Compound	System	Theory	Remark	Adsorption energy, defined as E(adsorbate/surface) − E(surface) − E(free adsorbate) [eV]
O2 adsorbate on F-modified α-cristobalite SiO2(101) (F: 4.9 nm⁻²)	undissociated, 0.61 molecules/nm²	RPBE-D3//r²SCAN+rVV10	not checked against measurements	-0.10